DFT results

| compound | case | functional | remark | mean energy E_d − E_v of the Ti-derived d level within the conduction band [eV] | energy above the valence band edge of the bottom of the conduction-band Ti d level [eV] | highest energy of the Ti d manifold in the CB relative to the VB edge [eV] | occupied fraction of the conduction-band titanium d level [%] | Ti contribution to the Ti d-derived level in the conduction band [%] |
|---|---|---|---|---|---|---|---|---|
| 4H-SiC (P63mc) with Ti on 6.25% of the C sites (3.0×10²¹ cm⁻³) | periodic array of neutral dopants, site beside 4 Si (quasi-cubic), at the undoped r2SCAN lattice, site symmetry m, no spin-orbit coupling | DFT-r2SCAN | not checked against measurements; the structure may be peculiar to so small a cell | 3.93 | 2.70 | 6.72 | 0.0 | 42 |
| 4H polytype of SiC (P6₃mc) with titanium substituted for 2.78% of its silicon atoms (1.3×10²¹ dopants per cm³) | periodic array of neutral dopants, site beside 4 C (quasi-cubic), at the undoped r2SCAN lattice, site symmetry 3m, no spin-orbit coupling | TASK on r²SCAN geometries | not checked against measurements; another form is close in energy, and other methods may prefer it | 3.47 | 2.85 | 5.60 | 0.0 | 60 |